SrLa₂Te₄ in Imma by HSE06 -> computed least direct gap 1.49 eV, computed band gap with spin-orbit coupling 1.22 eV, computed least direct gap with spin-orbit coupling 1.22 eV
Ag₃SeF in R3 by r²SCAN shifted to the HSE06 gap -> refractive index at long wavelengths 2.64, electronic permittivity 6.95, refractive index at 589 nm 2.90, birefringence at long wavelengths 0.057, birefringence at 589 nm 0.114, onset of direct absorption at 1 per μm 1.56 eV
Zr6Rh7Ga16 in Fm-3m by r²SCAN -> mean Bader basin volume (Zr) 15.3 Å³, mean Bader basin volume (Rh) 19.2 Å³, mean Bader basin volume (Ga) 15.0 Å³
TiCuSi in Pnma by r²SCAN -> electrons per atom (filled shells, Ti 3d) 3.0, band centre from the Fermi level (filled shells, Ti 3d) -1.83 eV, electrons per atom (filled shells, Cu 3d) 9.6, band centre from the Fermi level (filled shells, Cu 3d) -4.12 eV, electrons per atom (filled shells, Si 3p) 3.4, band centre from the Fermi level (filled shells, Si 3p) -3.64 eV